formula; space group; system; theory; remark; result
gaseous Mo(CO); -; name: carbonylmolybdenum; binary-encounter-Bethe (BEB) theory on G0W0 levels//ωB97X-D3(BJ); not checked against measurements; "σ_ion (total, electron impact, 50 eV) 10.6 Å²; σ_ion (total, electron impact, 70 eV) 10.9 Å²; σ_ion (total, electron impact, 100 eV) 10.5 Å²; σ_ion (total, electron impact, 200 eV) 8.27 Å²; σ_ion (total, electron impact, 500 eV) 4.88 Å²; σ_ion (total, electron impact, 1000 eV) 2.96 Å²"
gas-phase dissociative ionization e⁻ + V(tBu)Cl3 → V(tBu)Cl2 + Cl⁺ + 2 e⁻; -; -; PBE0-D3(BJ)//ωB97X-D3(BJ); not checked against measurements; thermochemical threshold E_th(0 K) 16.40 eV
H₂ on Cl-precovered Ir(111) (7.8 Cl/nm²); -; 1.03 nm² of surface per periodic cell; rev-vdW-DF2; "this method missed its lab check on clean surfaces; the search may have missed a lower arrangement of the layer"; energy of adsorption (negative = exothermic) -0.21 eV
single interstitial Ta atom in a-Al₂O₃; -; in charge state +1, E_F = (E_VBM + E_CBM)/2, averaged over the most favourable site per cell; HSE06 on r²SCAN geometries; "not checked against measurements; a learned potential made the glass"; E_sol (ref. free Ta atom) -4.85 eV
orthorhombic hafnium dioxide; #29; C substitutional on O complexed with a Ta substitutional on Hf, minimum-energy configuration at every charge state; HSE06; not checked against measurements; "relaxation volume in charge state +3 with the Fermi level at the valence band maximum 4.5 Å3; relaxation volume in charge state +3 with the Fermi level at the conduction band minimum 8.7 Å3; strain derivative of the defect formation energy, dE_f/dε, for biaxial tension in the (001) plane, q = +3, E_F at the VBM -97 meV/%; formation energy change per unit tensile strain under [100] uniaxial stress, q = +3, E_F at the valence band maximum -52 meV/%"
OH-terminated monoclinic ZrO₂(001) (7.5 bridging OH nm⁻²); -; band of the umbrella of CH3 bonded to Si (3 modes per cell) at the reacting site after the step O-H* + SiMe3(NMe2) → O-SiMe3* + HNMe2, cell covering 1.1 square nanometres; rev-vdW-DF2; "not checked against measurements; the product may have lower forms"; IR intensity per cell from the dynamic dipole normal to the surface 16 km/mol
the gas-phase protolysis AlHCl2 + H2 → AlH2Cl + HCl; -; -; PBE0-D3(BJ)//ωB97X-D3(BJ); "the same calculation in ωB97M-V missed its lab check on activation energies; the saddle lies below the separated products"; enthalpy of activation at 298 K (singlet pathway, from separated reactants) 122.9 kJ mol⁻¹
(0001) face of beta-Si₃N₄ carrying 6.0 NH₂ sites and 6.0 NH sites per nm²; -; "band of the symmetric Si-N stretch of NH bonded to two Si (mixed with the skeletal bend at Si bonded to C, N and two O; antisymmetric Si-O stretch of O bonded to C and Si; the higher in wavenumber of 2 such; one mode per cell) at the reacting site after the step N-H* + Si(nPr)(OMe)3 → N-Si(nPr)(OMe)2* + MeOH, cell covering 1.5 square nanometres"; GGA-PBEsol; "not checked against measurements; the product may have lower forms"; IR intensity per cell from the dynamic dipole normal to the surface 0.7 km/mol
clean GaN(10-10) surface; -; ordered monolayer of the phosphonic acid C11H26NO3P (R-PO(OH)2 → RPO3H* + H*, R = 11-aminoundecyl, H* on a surface anion), Γ = 4.06 molecules nm⁻², 2/cell; BEEF-vdW on rev-vdW-DF2 geometries; "not checked against measurements; protons moved, so the layer isn't quite the equation's product"; reaction energy per molecule relative to the uncoated surface and gas-phase molecules (negative = favorable) -4.71 eV
oxygen vacancy with 2 neighboring O replaced by 2 N near the interface between amorphous SiO₂ and amorphous InGaZnO₄ (model 2); -; at a depth of 2.3 Å in amorphous InGaZnO₄ from interface 1; HSE06; "one site in one model; the glass itself may hold the carrier; involves a charge at which two N have bonded as N2 or its anion; the defect moves or rebonds away from this site; includes a wider rearrangement of the stack; an unsure charge correction; its depth differs with its charge; this method missed its lab check"; ε(+5/0) − E_VBM, a-InGaZnO₄ 2.48 eV
SiH₃N(CH₃)₂* → N(CH₃)₂* + SiH₃* step on Si-terminated Mo₃Si(110) already holding 3.7 PF₃* per nm²; -; 1.35 nm² of surface per periodic cell; harmonic transition-state theory on rev-vdW-DF2; "this method missed its lab check on clean surfaces' barriers; the layer rearranges into a higher form than its reference, and a lower one may exist; may be too fast, as any rise to the separated fragments isn't counted"; "log₁₀ of the forward rate constant k_f (s⁻¹) at 200 °C -0.5; log₁₀ of the forward rate constant k_f (s⁻¹) at 300 °C 2.1; log₁₀ of the forward rate constant k_f (s⁻¹) at 400 °C 3.9"
polar α-In₂Se₃-type monolayer In₂Te₃ covered with a monolayer of SnS₂; -; √3×√3 polar layer rotated 30° and strained to the 2×2 SnS₂ lattice, octahedrally coordinated side toward the overlayer, polarization away from it; HSE06 on r²SCAN+rVV10 geometries; not checked against measurements; "valence band maximum relative to the vacuum above (at 0.40 of the way from Γ to K in the supercell's folded zone) -5.766 eV; layer 1 contribution to the VBM (layers counted from the bottom) 100 %; layer 2 contribution to the VBM (layers counted from the bottom) 0.00 %; conduction band minimum at the supercell Γ point relative to the vacuum level above -4.981 eV; layer-resolved CBM weight (layer 1, numbered bottom to top) 1 %; layer-resolved CBM weight (layer 2, numbered bottom to top) 99 %"
an O vacancy near the interface of HfO2 on Ge(001); -; 1.2 Å into the amorphous HfO2 from interface 1, the upper (001) face of Ge against HfO2, at a site bonded to 1 Ge + 1 Hf, Fermi level at the VBM of Ge, against O2 molecules; r²SCAN; "one site in one model; not converged with the cell's size; not checked against measurements"; formation energy (q = +1) 3.13 eV
amorphous InZnO_x (In/Zn = 2/1); -; "O atom (of a hydroxyl; neighbours Zn at 1.98 Å (which has 4 O), In at 2.23 Å (6 O), In at 2.27 Å (6 O); H at 0.969 Å; 0.97 Å from the defect) at an O vacancy holding two H (charge +2; as one H on metal and a hydroxyl; the missing O was bonded to 3 In and 1 Zn; nearest metals In at 2.1 Å, In at 2.1 Å, In at 2.6 Å, Zn at 2.9 Å and In at 3.2 Å)"; LAK ΔSCF on r²SCAN geometries; "a learned potential made the glass; without the cell's charged background, about 0.2 eV higher per unit of positive charge"; oxygen 1s core-level binding energy minus its mean value in the film without defects 2.17 eV
tetragonal ordered Ga₀.₅Al₀.₅Sb; #115; Br substitutional on Sb, atomically ordered alloy; G0W0@r²SCAN + r²SCAN+rVV10 relaxation energies; "spin-orbit coupling matters here, and is left out; a charge may not be stable; not converged with the cell's size; not checked against measurements"; ε(1+/2+) − E_v 0.88 eV
film of HfO₂ on SiO₂-covered Si(110); -; "O atom (bonded to 3 Hf at 2.02 to 2.29 Å; 2.5 Å from the defect's centre; 4.5 Å into the amorphous HfO2 from the SiO2/HfO2 interface nearest the channel's lower face) at an O vacancy (charge 0; 4.8 Å into the amorphous HfO2 from the SiO2/HfO2 interface nearest the channel's upper face) in a stack"; PBEsol ΔSCF on HSE06 geometries; "atoms' shifts narrowly missed their lab check; one small model of the interface; includes this model's interface dipole"; "O 1s core-level shift relative to the mean binding energy inside the defect-free amorphous SiO₂ on the channel's upper face -1.49 eV; initial-state term of the O 1s binding-energy shift relative to the average line in the amorphous SiO₂ on the channel's top face without the defect -0.15 eV; final-state effect on the O 1s core-level shift relative to the mean O 1s line of pristine amorphous SiO₂ on the channel's upper face -1.34 eV"
CH₃ adsorbed on the MeCp-precovered Rh(211) surface (1.7 MeCp/nm²); -; 1.78 nm² of surface per periodic cell; optB88-vdW//rev-vdW-DF2; "the same calculation in rev-vdW-DF2 missed its lab check on clean surfaces; the layer has a lower arrangement that the search missed; the clean surface's cell may differ in width"; change in adsorption energy relative to the clean surface (positive = weaker binding) -0.04 eV
reaction W((CH3)3CN)2(N(CH3)2)2(g) + 2 NH3(g) → W(s) + 3 HN(CH3)2(g) + 3 CH3NCH2(g); -; -; RPBE//rev-vdW-DF2; this method missed its lab check, putting depositions too far uphill; "reaction energy (electronic) 3.92 eV; Gibbs free energy change at 200 °C for gaseous reactants and products each at 1 bar 1.26 eV; Gibbs free energy change at 300 °C for gaseous reactants and products each at 1 bar 0.76 eV; Gibbs free energy change at 400 °C for gaseous reactants and products each at 1 bar 0.26 eV"
MgZn3Se4; P-43m; Zr on Zn's site, an ordered alloy; r²SCAN with HSE06 band edges; such peaks were too low in GaN; luminescence peak if a centre of charge +1 captures a hole radiatively 1.10 eV
NO adsorbed on Mo(110) precovered with 2.3 acac per nm²; -; 1.75 nm² cell, acac: acetylacetonate; optB88-vdW//rev-vdW-DF2; "the same calculation in rev-vdW-DF2 missed its lab check on clean surfaces; the layer has a lower arrangement that the search missed"; energy of adsorption (negative = exothermic) -3.58 eV
amorphous In-Ga-Zn oxide (In:Ga:Zn = 5:1:6); -; "Zn atom (neighbours O at 1.94, 1.98 and 2.01 Å; H at 1.71 Å; nearest metal Zn at 3.01 Å; 1.71 Å from the defect) at an O vacancy holding two H (charge +2; as one H on metal and a hydroxyl; the missing O was bonded to 4 Zn; nearest metals Zn at 1.9 Å, Zn at 1.9 Å, Zn at 2.0 Å, Zn at 2.0 Å and Ga at 3.6 Å)"; r²SCAN; "not checked against measurements; a learned potential made the glass; without the cell's charged background, about 0.2 eV higher per unit of positive charge; with the core hole its sign may differ"; "initial-state chemical shift of the Zn 1s binding energy from its mean in the defect-free film 0.77 eV; defect-induced initial-state shift in the Zn 1s binding energy of the same atom 0.94 eV"
a-Ti₄₅N₃₀O₂₅; -; prepared by the melt-quenching technique; GGA-PBEsol; a learned potential made the glass; dens. 4.61 g/cc
magnesia; -; B substitutional on Mg complexed with a Ti substitutional on Mg, charge +1, spin 1, about C1 symmetry, nucleus: B with 3 O at 1.39 to 1.40 Å and 3 Mg at 2.40 to 2.46 Å, part of the defect, 3.13 Å from the atom with the most spin; HSE06; -; "nuclear quadrupole coupling constant of ¹¹B 3.50 MHz; electric field gradient asymmetry parameter 0.04; Voronoi atomic spin population ρ 0.012 electrons; spin-up minus spin-down s occupation in the atom's PAW sphere 0.003 electrons; l = 1 component of the spin population in the atom's PAW sphere 0.007 electrons"
4H-carborundum; -; S substitutional on C complexed with the C vacancy, 4H, q = 0, C1 defect symmetry; r²SCAN; the structure may be metastable in r2SCAN; "interatomic distance d_S–Si from the defect S, averaged over 3 adjacent Si atoms 2.165 Å; total magnetic moment (spin contribution) 0 μB"
clean wz-ZnO(10-10) surface; -; "C atom (in CH3Al; bonded to 3 H and Al) of the adsorbed product of the step AlMe2* → AlMe* + Me* (earlier: AlMe3 monomer dissociates at its bond to Me), coverage 0.75 × 10¹⁴ cm⁻²"; PBEsol ΔSCF on r²SCAN+rVV10 geometries; "its lab check passed, but had no case like this; the product may have lower forms"; C 1s binding energy (referenced to the vacuum level of the adsorbate-free surface, calibrated to one measured line) 288.93 eV
the gas-phase ligand exchange GaH2(C2H5) + AlH3 → GaH3 + AlH2(C2H5); -; -; collision-limit rate theory on PW6B95-D3(BJ)//ωB97X-D3(BJ); "not checked against measurements; no saddle was found, and the real rate may be far lower; the pair may be trapped as a complex"; "log10 of an upper bound on the high-pressure-limit rate coefficient in cm³ molecule⁻¹ s⁻¹ at 100 °C -9.4; log10 of an upper bound on the high-pressure-limit rate coefficient in cm³ molecule⁻¹ s⁻¹ at 200 °C -9.3; log10 of an upper bound on the high-pressure-limit rate coefficient in cm³ molecule⁻¹ s⁻¹ at 300 °C -9.3; log10 of an upper bound on the high-pressure-limit rate coefficient in cm³ molecule⁻¹ s⁻¹ at 400 °C -9.3"
alpha-aluminium oxide; #167; interstitial Pt, lowest-energy structure on the migration pathway; GGA-PBEsol; "depends on the cell's size; a rival form or path lies close; not checked against measurements"; relaxation volume of the defect with charge 0 23.6 Å3
amorphous GaZnO_x (Ga/Zn = 5/1); -; "O atom (bonded to 3 Ga; 3.11 Å from the defect) at an O vacancy (charge 0; the missing O was bonded to 3 Ga; nearest metals Ga at 1.5 Å, Ga at 1.6 Å, Ga at 2.2 Å, Ga at 3.1 Å and Zn at 3.5 Å)"; r²SCAN; "not checked against measurements; a learned potential made the glass; with the core hole its sign may differ"; "initial-state chemical shift of the O 1s binding energy from its mean in the defect-free film 0.12 eV; defect-induced initial-state shift in the O 1s binding energy of the same atom 0.20 eV"
decomposition of adsorbed Ta(CH₃)(NH₃)Cl₂ to adsorbed Ta(CH₃)(NH₂)Cl₂ and adsorbed H on the nitrogen-terminated (10-11) face of ε-TaN; -; -; optB88-vdW//rev-vdW-DF2; this method puts whole depositions too far uphill; energy change of the surface reaction, each species adsorbed on its own -1.26 eV
hexagonal vanadium mononitride; #187; Cr substitutional on vanadium, element-rich limits at μ_i = μ_i(pure element) or where a vacancy formation energy reaches zero, other compounds neglected; RPBE on r²SCAN geometries; not checked against measurements; "dissolution energy of Cr from bulk Cr (V-rich) 1.03 eV; dissolution energy of Cr from bulk Cr (N-rich) -0.92 eV"
InAl3As4; P-43m; Ge on As's site, an ordered alloy; HSE06; -; "nearest-neighbor Ge-Al distance (charge state +1) 2.48 Å; off-center displacement of Ge (charge state +1) 0.29 Å; nearest-neighbor Ge-Al distance (charge state 0) 2.47 Å; off-center displacement of Ge (charge state 0) 0.11 Å"
hydroxylated α-cristobalite SiO₂(101) with 4.9 single silanols per nm²; -; "reaction O-WF5* + N2H4 → O-WF4(NHNH2)* + HF (co-reactant's ligand exchange; following O-H* + WF6 → O-WF5* + HF; the grafted W is bonded to one O of the surface), cell cross-section 1.63 nm² parallel to the surface"; r²SCAN+rVV10; "this method missed its lab check on barriers; a higher saddle may lie on the way; a lower path may exist"; "forward reaction barrier from the adsorbed state 1.24 eV; transition state energy with respect to the isolated reactants 0.12 eV; energy barrier of the reverse surface reaction, from adsorbed products 0.28 eV"